First-principles data

Within r2SCAN meta-GGA, rhombohedral MgRh3(SO4)6 (R3) is found to have an average volume per atom of 12.5 A^3/atom.

Within r2SCAN+U, CrNbO4 (I41md) is found to have an average volume per atom of 10.9 A^3/atom.

Within r2SCAN+U, monoclinic Zn2MnSiO6 (P2_1) is found to have an average volume per atom of 11.0 A^3/atom.

Within r2SCAN meta-GGA, orthorhombic Pd2MnSi (Cmcm) is found to have an average volume per atom of 14.6 A^3/atom.

Within r2SCAN+rVV10, monoclinic Ba6Se3SCl2 (C2/m) is found to have an average volume per atom of 33.7 A^3/atom.

Within r2SCAN meta-GGA, tetragonal Sr2NiRh3Sb4 (P-4m2) is found to have an average volume per atom of 21.9 A^3/atom.

Within r2SCAN meta-GGA, tetragonal Cu6TaVSe8 (P-4m2) is found to have an average volume per atom of 22.2 A^3/atom.

Ni15IrGe4 (P4/mmm) was studied in r2SCAN meta-GGA, where its average volume per atom equals 11.2 A^3/atom.

Within r2SCAN meta-GGA, MnSiPO (Pmc21) is found to have an average volume per atom of 16.4 A^3/atom.

monoclinic Ba3RhCu (P2_1/m) was studied in r2SCAN meta-GGA, where its average volume per atom equals 37.0 A^3/atom.

orthorhombic titanium monosilicide (Cmcm) was studied in r2SCAN meta-GGA, where its average volume per atom equals 14.8 A^3/atom.

Within r2SCAN meta-GGA, tetragonal V4MnRh5 (P4/mmm) is found to have an average volume per atom of 13.7 A^3/atom.